Computed values

We ran PBE+U on Re₂CrMoO₁₂ (space group I4/mmm) (remark: doubtful: it includes the strain energy of another functional's geometry) and found that its mixing energy relative to ReMoO₆ and ReCrO₆ in the P4/mmm structure is -12.21 meV/atom.